GeH₄/α-quartz SiO₂(0001) (bare, Si–O–Si-terminated), coverage 0.70 per nm², intact
functional: r2SCAN+rVV10
remark: not checked against measurements
adsorbate binding energy E_b (more negative = stronger binding): -0.17 eV